Computed values

AM05 run on Li₈Na₄HgPb₃ (space group Pm3̄m, #221) (remark: doubtful: it includes the strain energy of another functional's geometry) finished: mixing energy relative to Li₂NaPb and Li₂NaHg in the Fm3̄m structure = -5.819 meV/atom